Computed values

monoclinic AlBiTaNbO8 in P2, monoclinic
functional: GGA-PBEsol
strong optical absorption onset E_onset at 10 μm⁻¹: 3.106 eV
reflectance at 589 nm: 21.03 %
n(589 nm): 2.694
k (589 nm): 0.000
n(193 nm): 2.090
k (193 nm): 1.408

Y6TaNbO14 in C2
functional: MACE-MPA-0+D3(BJ) (machine-learned potential)
compression modulus: 142 GPa

orthorhombic Ta4Pd(010) surface in Fmmm, orthorhombic, 9.0 Å slab
functional: HSE06 hybrid DFT
remark: doubtful: it includes the strain energy of another functional's geometry
E_surf: 2.4 J m-2

rhombohedral CaPtAl2 in R3m, rhombohedral
functional: HSE06 hybrid DFT
remark: doubtful: it includes the strain energy of another functional's geometry
heat of formation: -0.9 eV/atom

BaSrPt in F-43m, (110) surface, 21.0 Å film
functional: r2SCAN+SOC
remark: doubtful: it includes the strain energy of another functional's geometry
E_surf: 0.5 J m-2

rhombohedral BiSbSe2Te in R3m, rhombohedral, isolated sheet, 1L
functional: r2SCAN+D3(BJ)
electron affinity (EA): 4.7 eV

orthorhombic In3Al2P2As3 in Imm2, orthorhombic, As(Al)⁰ center (next to 4 As), 30-atom cell, μ_i = μ_i(pure element)
functional: HSE06 hybrid DFT
remark: doubtful: it includes the strain energy of another functional's geometry
formation energy E_f: 2.7 eV

L12 Fe3Pt in Pm-3m, cubic
functional: N12
net spin moment: 2.1 μ_B/atom
experiment: saturation moment per atom 2.2 μB (Cu3Au (L1_2) type, ordered, extrapolated to 0 K, magnetization)